First-principles data

Crystal; Space group; Method; Result
tetragonal PtRh3Mg4; I4/mmm; DFT-r2SCAN; "unscreened plasma energy of free electrons 6.48 eV; least unscreened plasma energy over polarisations 6.19 eV; lowest plasmon 15.25 eV; plasmonic quality −ε1/ε2 at 633 nm 0.54; sunlight absorbed by an opaque piece 32 %; daylight through a 10 nm film 31 %"
tetragonal MgLa2; I4/mmm; DFT-r2SCAN; "unscreened plasma energy of free electrons 3.49 eV; lowest plasmon 10.33 eV; plasmonic quality −ε1/ε2 at 633 nm 0.36; sunlight absorbed by an opaque piece 36 %; daylight through a 10 nm film 23 %; width of hyperbolic range 0.00 eV"